Formula & Case & Functional & Remark & Result \\
\hline
aluminum nitride & carbon dopant on a nitrogen site next to a magnesium dopant on an aluminum site, -1 charge state, S = 1/2, near-C3v symmetry & DD-PBE0 on HSE06 geometries & - & total net spin on aluminum atoms 0.05 electrons; total net spin on carbon atoms 0.67 electrons; total net spin on magnesium atoms 0.08 electrons; total net spin on nitrogen atoms 0.19 electrons \\
a-InGaZnO (In:Ga:Zn = 4:1:1) & In atom (bonded to 6 O; to 7 O without the defect; 2.52 Å from the defect) at an O vacancy (charge +2; the missing O was bonded to 4 In; nearest metals In at 2.2 Å, In at 2.4 Å, In at 2.5 Å, In at 2.7 Å and In at 3.6 Å) & HSE06 on r2SCAN geometries & such values missed their lab check, which had only other elements; a learned potential made the glass & ¹¹⁵In quadrupole coupling C_Q (eQV_zz/h) 190 MHz \\